Simulation summary

HSE06 predicts that the complex formed by interstitial lithium and a hafnium vacancy defect (Liᵢ–Vac_{Hf}) in monoclinic HfO₂ (P2₁/c, no. 14) (remark: the host may rearrange around v_Hf–Li_i(0)) has a metastable acceptor ionization energy (0/−) of 1.47 eV and a metastable (0/−) charge transition level below the CBM of 4.22 eV.